Sc3Ir2Cu(100) (space group Cmmm, no. 65) (t_film = 4.6 Å) was studied in DFT-PBEsol, where its electronic DOS in a window of about ±0.2 eV centered on the Fermi energy equals 0.841 states/eV per atom.
Within HISS, a neutral gallium vacancy (V_{Ga}) (site 3 of 3) in Y2PtGa8 (space group P4/mmm, no. 123) (cell size N_atoms = 33) is found to have an electronic DOS in a window of about ±0.4 eV centered on the Fermi energy of 0.277 states/eV per atom.
RuNi3InSi7 (space group P1, no. 1) (closely spaced dopants) was studied in DFT-PBEsol, where its d_min(In–In) equals 2.781 Å.
Within DFT-r2SCAN, HfTe4(110) (space group P4/mcc, no. 124) (t_film = 9.2 Å) is found to have an electron affinity of 4.59 eV.
Ba2Sr2S3O (space group I4/mmm) was studied in DFT-PBEsol, where its mean atomic volume equals 27.0 Å³ per atom.
Rh5Cu2 (space group Immm, no. 71) was studied in DFT-PBEsol, where its mean atomic volume equals 13.0 Å³ per atom.
Within DFT-PBEsol, CrPd5Ru3 (space group Imm2, no. 44) is found to have a density of 11.93 g/cm³, an average nearest-neighbour interatomic distance of 2.597 Å, a lattice parameter a of 3.771 Å, a b of 8.091 Å, a cell parameter along the c axis of 8.097 Å and a Ru–neighbour distance averaged over the 12 closest atoms of 2.684 Å.
Within HSEsol+SOC, Ni2AlSiGe2 (space group P1, no. 1) (remark: doubtful: it includes the strain energy of another functional's geometry) is found to have a formation energy referenced to the C2221 phases of Ni2AlGe3 and Ni2AlSi3 of 9.029 meV atom⁻¹.
Within DFT (LDA), a (100) film of Mg2Ru2Sn (about 10 Å thick (on the ordered crystal's own axes)) is found to have a WF of 4.10 eV.
Within DSH, HfZrO4 (space group I41md) is found to have a computed largest gap near E_F of 6.987 eV and a computed energy of the lowest unoccupied state relative to the highest occupied state of 6.987 eV.
Within optB88-vdW, W2CoNi2Si4 (space group Imm2, no. 44) (remark: doubtful: it includes the strain energy of another functional's geometry) is found to have a heat of formation of -0.01 eV/atom.
A neutral gallium vacancy (V_{Ga}) (9-fold site) in La2ZnGa2 (space group C2/m, no. 12) (cell size N_atoms = 30) was studied in DFT-HSE06, where its electronic DOS in a window of about ±0.4 eV centered on the Fermi energy equals 0.558 states/eV per atom.
ordered Hf0.5Zr0.5W2 (space group F-43m, no. 216) was studied in DFT-PBEsol, where its K_0 equals 231 GPa.
Within PET-OMat-S (machine-learned potential), Cd2HgSe2Te (space group Cm, no. 8) is found to have a lowest optical phonon frequency at Γ (imaginary shown as negative) of 25.11 cm⁻¹.
Sn substituting for Sc in AlB2-type ScB2 (space group P6/mmm) (1 in 8) was studied in SCAN+rVV10, where its electronic DOS in a window of about ±0.4 eV centered on the Fermi energy equals 0.286 states/eV per atom.
CaLaPd2P2 (space group C2/m, no. 12) was studied in DFT-r2SCAN, where its electronic DOS in a window of about ±0.4 eV centered on the Fermi energy equals 0.257 states/eV per atom.